We ran r²SCAN+rVV10 on a slab model of the orthorhombic Pca21 ZrO₂ (011) surface (free-standing, 8 cation layers) (polar along c, added OH⁻/H⁺ ion pairs at 2 per 38 Å² cell, anion on the positive face and cation on the negative) (remark: not checked against measurements) and found that its effective coordination number in cation layer 1, counted from the positively polarized surface is 5.4, its effective coordination number in cation layer 2, counted from the positively polarized surface is 6.6, its effective coordination number in cation layer 3, counted from the positively polarized surface is 6.6, its effective coordination number in cation layer 4, counted from the positively polarized surface is 6.9, its effective coordination number in cation layer 5, counted from the positively polarized surface is 6.9 and its effective coordination number in cation layer 6, counted from the positively polarized surface is 6.7.

We ran r²SCAN+rVV10 on a slab model of the orthorhombic Pca21 HfO₂ (111) surface (free-standing, 5 cation layers) (polarization along c, per 45 Å² cell: 1 H₂O on each side, 1 H⁺ removed from the positive side and added to the negative side) (remark: not checked against measurements) and found that its effective coordination number in cation layer 1, counted from the positively polarized surface is 6.1, its effective coordination number in cation layer 2, counted from the positively polarized surface is 6.8, its effective coordination number in cation layer 3, counted from the positively polarized surface is 6.8, its effective coordination number in cation layer 4, counted from the positively polarized surface is 6.8 and its effective coordination number in cation layer 5, counted from the positively polarized surface is 6.3.

We ran r²SCAN+rVV10 on a slab model of the orthorhombic Pca21 Hf₀.₅Zr₀.₅O₂ (101) surface (free-standing, 4 cation layers) (polarization along the c axis, alternating Hf/Zr layers, OH⁻ added to the positive side and H⁺ to the negative side, 1 of each per 37 Å² surface cell) (remark: not checked against measurements) and found that its effective coordination number in cation layer 1, counted from the positively polarized surface is 5.1, its effective coordination number in cation layer 2, counted from the positively polarized surface is 6.6, its effective coordination number in cation layer 3, counted from the positively polarized surface is 6.6 and its effective coordination number in cation layer 4, counted from the positively polarized surface is 5.1.